Simulation summary

Cp adsorbates on NiSi₂(111) with Si termination, supercell area of 1.15 nm²
functional: rev-vdW-DF2
remark: not checked against measurements; a forced packing, past saturation
ΔEf per adsorbate at 6.1 nm^-2 vs. CH₄(g) and H₂(g), mean: 6.28 eV